First-principles data

clean (111) surface of copper, surface Cu atom (bonded to 9 Cu, and to Cl of the adsorbate; level with the adsorbate-free surface's top heavy atom; one of 6 alike) beside reacted Cl2 (split into 2 × Cl (on Cu)), adsorbed at a surface density of 1.14 × 10¹⁴ per cm² by r2SCAN ΔSCF on r2SCAN+rVV10 geometries (remark: other products may be lower) → Cu 2p3/2 core-electron binding energy (CEBE) from E_F on a scale anchored to one measured line 932.58 eV, Cu 2p3/2 chemical shift referenced to the substrate's own Cu 2p3/2 line -0.22 eV, Cu 2p3/2 CLS in the initial-state approximation, relative to the substrate peak -0.33 eV, final-state term of ΔE_B(Cu 2p3/2) relative to the substrate peak 0.11 eV